{"compound": "aqueous acid attack by H3O⁺ on cluster-modeled Sc2O3 (Sc(OH)F(H2O)-OSc(OH)2(H2O)) with hydrolytic Sc-O bond rupture", "system": "hydrolytic pathway, 1 M etchant, 3 added explicit waters", "method": "ωB97M-V/SMD//B3LYP-D4", "remark": "this method missed its lab check; the change with temperature is unreliable; the metal has fewer neighbors than in many solids, so may react far more easily than its film; the metal may hold too few waters; ωB97M-V's barriers on metals are below measured ones; forms with a further bridge, which can be much lower, were left out", "Gibbs energy barrier at 80 °C (largest rise from the reactants or any minimum reached first) [kJ/mol]": 62.1, "log10 of the Eyring rate per bond in s⁻¹ (80 °C, 1 mol/L of etchant)": 3.7, "Gibbs energy barrier at 160 °C (largest rise from the reactants or any minimum reached first) [kJ/mol]": 64.9, "log10 of the Eyring rate per bond in s⁻¹ (160 °C, 1 mol/L of etchant)": 5.1}
{"compound": "hydroxylated anatase TiO2(001) at a terminal OH coverage of 4.7 nm⁻²", "system": "F atom (in F5Mo; bonded to Mo, and to Ti of the surface; F-Mo 2.21 Å, F-surface Ti 1.92 Å) of reacted MoF6 (split into F5MoO (with O from the slab, on Ti) and F (on Ti)), at a coverage of 0.78/nm²", "method": "PBEsol ΔSCF on r2SCAN+rVV10 geometries", "remark": "its lab check passed, but had no case like this; the real surface's full reconstruction is left out; other products may be lower", "core-level F 1s binding energy (from the vacuum level of the adsorbate-free surface, calibrated to one measured line) [eV]": 690.66}
{"compound": "beta-trisilicon tetranitride", "system": "Al interstitial (Al(i)), charge state +3", "method": "DFT-HSE06", "distance from Al to N (the 6 nearest N) [Å]": 2.26, "stretching force constant between Al and N (the 6 nearest N) [eV/Å²]": -1.9}
{"compound": "1T-nickel ditelluride", "system": "after r2SCAN structural relaxation", "method": "LAK", "remark": "without dispersion, so weakly bound layers or chains may lie too far apart", "ballistic conductance per area (across the (0001) plane) [×10¹⁵ S/m²]": 0.493, "ballistic conductance per area (across the (10-10) plane) [×10¹⁵ S/m²]": 0.471, "ballistic conductance per area (across the (11-20) plane) [×10¹⁵ S/m²]": 0.483, "ballistic conductance per area (across the (10-11) plane) [×10¹⁵ S/m²]": 0.468}
{"compound": "α-Ga2O3", "space_group": "R-3c", "system": "Mo on Ga's site, charge +3, no free-carrier scattering, 1e20 defects/cm³, averaged over directions", "method": "PBEsol (partly with r2SCAN force constants) + T-matrix and Boltzmann transport", "remark": "the same calculation in r2SCAN missed its lab check on dopants that give free carriers; the defect's scattering is probably a little low; the change in the bonds probably reaches beyond the atoms calculated", "lattice thermal conductivity at 300 K (with only the defect's force-constant change) [W/(m K)]": 12.6}
{"compound": "amorphous InGaZnO4 with 6.9 OH per nm²", "system": "F atom (bonded to Zn and Ga of the surface) of reacted NF3 (split into FNO (with O from the slab, with no bond to the surface), F (on Ga and Zn) and F (on Ga)), coverage 0.86 per nm²", "method": "r2SCAN+rVV10", "remark": "one small patch, and a learned potential made the glass; the surface is metastable, as it has a lower form; other products may be lower", "bond length F-Zn (to the surface) [Å]": 1.91, "bond length F-Ga (to the surface) [Å]": 1.97, "height above the adsorbate-free surface's top heavy atom [Å]": -0.6}
{"compound": "HI* on Al/Ni-terminated NiAl(110)", "method": "detailed balance with unit sticking on r2SCAN+rVV10//rev-vdW-DF2", "remark": "the same calculation in rev-vdW-DF2 missed its lab check on binding energies; some starts fell apart, so it may be short-lived", "log10 of the desorption rate constant in s⁻¹ (200 °C)": 10.1, "log10 of the desorption rate constant in s⁻¹ (300 °C)": 10.7, "log10 of the desorption rate constant in s⁻¹ (400 °C)": 11.1}
{"compound": "gas-phase reaction Pd(PMe3)4 → Pd(PMe3)3 + PMe3", "method": "a collision-limit estimate on PBE0-D3(BJ)", "remark": "not checked against measurements", "log10 of an upper bound on the high-pressure rate constant in s⁻¹ (200 °C)": 10.8, "log10 of an upper bound on the high-pressure rate constant in s⁻¹ (300 °C)": 12.6}
{"compound": "gaseous W(PF3)", "system": "name: (trifluorophosphine)tungsten", "method": "binary-encounter-Bethe (BEB) theory on Hartree-Fock orbitals with an ωB97M-V threshold", "remark": "not checked against measurements; its ionization threshold is unsure; Hartree-Fock's electronic state may differ from DFT's; a ground state's spin is unsure", "total electron-impact ionization cross section at 50 eV [Å²]": 10.4, "total electron-impact ionization cross section at 70 eV [Å²]": 11.1, "total electron-impact ionization cross section at 100 eV [Å²]": 11.1, "total electron-impact ionization cross section at 200 eV [Å²]": 9.31, "total electron-impact ionization cross section at 500 eV [Å²]": 5.77, "total electron-impact ionization cross section at 1000 eV [Å²]": 3.59}
{"compound": "O interstitial in amorphous In-Ga-Zn-O (In:Ga:Zn = 4:1:1)", "system": "site hosting a peroxo group at defect charge 0, one O having In neighbors at 2.12 and 2.29 Å, its partner Ga at 2.07 Å and In at 2.17 and 2.49 Å", "method": "DD-PBE0", "remark": "a learned potential made the glass; not checked against measurements, and a related check on crystals missed; a single hole may be bound too weakly; one site in one model", "transition level below conduction band (0/-1) [eV]": 0.88, "transition level above valence band (0/-1) [eV]": 2.10}
{"compound": "aqueous conversion of [MoF3(OH)3]²⁻ (octahedral, triplet) to [MoOF3(OH)]²⁻ (trigonal bipyramidal, singlet)", "system": "balanced with H2O(l)", "method": "ωB97M-V/SMD//B3LYP-D4 with no outer waters", "remark": "not checked against measurements; a species may have a lower form", "standard Gibbs energy change at 25 °C [kJ/mol]": 41.1}
{"compound": "gaseous tris(acetylacetonato)indium (In(acac)3)", "system": "O atom (bonded to C and In; one of 6 alike), isolated, in vacuum", "method": "PBEsol ΔSCF on r2SCAN+rVV10 geometries", "remark": "its lab check passed, but lacked some of these elements", "core-level O 1s binding energy (from the vacuum level, calibrated to one measured line) [eV]": 536.86, "core-level O 1s binding-energy shift (relative to O bonded to 2 H in gaseous H2O) [eV]": -3.04}